HoGa6 in P4/nbm by DFT-r2SCAN → E_form -0.3 eV per atom
Cu2ScTe3 in C2/m by r2SCAN+rVV10 → E_form -0.6 eV per atom
Bi7RhSi8O28 in P1 by DFT-r2SCAN → E_form -2.2 eV per atom
Sb3Se4 in C2/m by r2SCAN+D4 → E_form -0.2 eV per atom
CsCaCo4P4 in P4/mmm, non-spin-polarized by DFT-r2SCAN → E_form -0.7 eV per atom
MgGa2SnN4 in I-42m by DFT-r2SCAN → E_form -0.5 eV per atom
Rb2InGe4As7 in Amm2 by DFT-r2SCAN → E_form -0.1 eV per atom
BaMnS2 in Pnma by DFT-r2SCAN → E_form -1.8 eV per atom